DFT results

A Ti-for-Hf substitution in ferroelectric orthorhombic HfO₂ (charge +1, spin 1/2, about C1 symmetry, nucleus: O with 3 Hf at 2.02 to 2.19 Å, 5.06 Å from the atom with the most spin) was studied in r²SCAN on HSE06 geometries (remark: a lower, rearranged state exists; the electron may be partly the host's own; in a test radical the isotropic part was over 25% off the all-electron value), where its ¹⁷O isotropic hyperfine coupling constant equals -4.06 MHz and its electron–nuclear dipolar coupling constant T for ¹⁷O (A∥ = A_iso + 2T) equals -3.92 MHz.
A Ni-for-Al substitution in alpha-Al₂O₃ in #167 (charge -1, spin 1, about C3 symmetry, nucleus: O with 4 Al at 1.83 to 2.01 Å, 4.2 Å from the atom with the most spin, mean of 3 alike) was studied in PBEsol on HSE06 geometries, where its ¹⁷O isotropic hyperfine coupling constant equals -1.51 MHz, its electron–nuclear dipolar coupling constant T for ¹⁷O (A∥ = A_iso + 2T) equals -0.40 MHz, its ¹⁷O CQ equals 2.14 MHz and its Voronoi atomic spin population ρ equals 0.004 electrons.
The Ge-C pair (Ge_Zr–C_O) in monoclinic ZrO₂ (charge -1, spin 1/2, on the O site with 4 Zr at a mean 2.21 Å, about C1 symmetry, nucleus: O with 3 Zr at 2.08 to 2.15 Å, 2.61 Å from the atom with the most spin) was studied in DD-PBE0 on HSE06 geometries (remark: this charge is never the stable one), where its ¹⁷O isotropic hyperfine coupling constant equals -23.0 MHz, its electron–nuclear dipolar coupling constant T for ¹⁷O (A∥ = A_iso + 2T) equals -11.4 MHz, its ¹⁷O CQ equals 1.42 MHz and its Voronoi atomic spin population ρ equals 0.071 electrons.
Within DD-PBE0 on HSE06 geometries, the vacancy-W pair (v_Hf–W_Hf) in hafnium zirconium oxide (HfZrO₄) in #7 (polar orthorhombic phase, Hf and Zr in alternate (001) planes, charge -3, spin 1/2, about C1 symmetry, nucleus: O with 1 W at 1.82 Å and 1 Zr at 2.13 Å, 1.82 Å from the atom with the most spin) is found to have a ¹⁷O isotropic hyperfine coupling constant of -0.52 MHz, an electron–nuclear dipolar coupling constant T for ¹⁷O (A∥ = A_iso + 2T) of -12.8 MHz, a ¹⁷O CQ of 3.14 MHz and a Voronoi atomic spin population ρ of 0.067 electrons.